Relaxed structures from a DFT study of the reaction SiHCl3* → SiCl3* + H* on Si-terminated TaSi2(10-12) precovered with 7.9 Br per nm²

They can include metastable forms and reference structures, such as a clean host or a free molecule. Learned potentials proposed many of the starting structures, and made any amorphous part.

A slab (Br12Si60Ta27), relaxed in rev-vdW-DF2 with the first 45 atoms held:
99
Lattice="14.3049 0 0 -4.6427 10.6756 0 0 0 25" pbc="T T F"
Si 10.787 1.638 6
Si 6.519 2.264 6.038
Si -0.298 5.197 6
Si 9.74 5.822 6.038
Si 2.923 8.755 6
Si -1.344 9.381 6.038
Si 13.721 0.529 6.488
Si 2.636 4.087 6.488
Si 5.857 7.646 6.488
Ta 8.317 0.564 6.88
Si 4.068 1.101 6.86
Ta 11.538 4.123 6.88
Si 7.289 4.66 6.86
Ta 0.454 7.681 6.88
Si 10.509 8.218 6.86
Ta 0.257 3.004 7.31
Ta 3.478 6.563 7.31
Ta 6.698 10.121 7.31
Ta 1.67 0.107 7.74
Ta 4.891 3.665 7.74
Ta 8.112 7.224 7.74
Si 9.069 3.049 7.759
Si -2.015 6.607 7.759
Si 1.205 10.166 7.759
Si 12.182 1.921 8.132
Si 1.098 5.48 8.132
Si 4.319 9.038 8.132
Si 6.761 2.045 8.581
Si 2.493 2.671 8.62
Si 9.981 5.604 8.581
Si 5.714 6.229 8.62
Si -1.103 9.162 8.581
Si 8.935 9.788 8.62
Si 9.695 0.936 9.069
Si -1.389 4.494 9.069
Si 1.831 8.053 9.069
Si 0.042 1.508 9.442
Si 3.263 5.067 9.442
Si 6.483 8.625 9.442
Ta 4.291 0.971 9.461
Ta 7.512 4.53 9.461
Ta 10.733 8.088 9.461
Ta 10.536 3.411 9.891
Ta -0.548 6.97 9.891
Ta 2.672 10.528 9.891
Ta 11.94 0.515 10.312
Si 5.036 3.459 10.313
Ta 0.861 4.051 10.321
Si 8.301 7.01 10.337
Ta 4.073 7.634 10.323
Si -2.813 10.561 10.319
Si 8.148 2.319 10.667
Si 11.407 5.875 10.698
Si 0.307 9.43 10.69
Si 9.13 9.54 11.131
Si 2.653 2.392 11.221
Si 12.779 3.099 11.235
Si 5.948 6.039 11.151
Si 1.689 6.64 11.156
Si 4.938 10.198 11.36
Si 5.696 1.348 11.583
Si 8.9 4.904 11.691
Si -2.152 8.451 11.685
Ta 0.263 1.327 12
Ta 6.784 8.529 12.036
Si 10.213 1.912 12.065
Ta 3.563 4.999 12.061
Si 2.438 9.141 12.102
Si -0.754 5.494 12.197
Ta 6.505 3.799 12.383
Ta 9.841 7.312 12.448
Ta 3.348 0.176 12.451
Ta 7.856 0.944 12.831
Ta 11.126 4.433 12.834
Si 1.234 4.257 12.869
Ta 0.118 8.07 12.854
Si 3.959 7.548 12.978
Si 4.216 2.536 13.119
Si 7.438 6.324 13.148
Si 12.223 1.715 13.175
Si -3.794 9.754 13.201
Si 8.751 3.264 13.672
Si -2.126 6.764 13.734
Si 8.149 10.17 13.727
Si 1.016 10.558 13.679
Si 1.895 6.381 13.815
Si 5.565 8.632 14.297
Br 0.92 2.539 14.399
Br 5.086 4.887 14.41
Br 8.985 6.554 14.959
Br -2.276 10.211 14.988
Br 4.489 10.665 15.014
Br 11.967 3.325 15.104
Br 0.833 8.958 15.441
Br 8.418 3.258 15.968
Br 2.119 5.77 16.018
Br -1.985 6.682 16.026
Br 8.365 10.301 16.023
Br 5.731 7.769 16.372
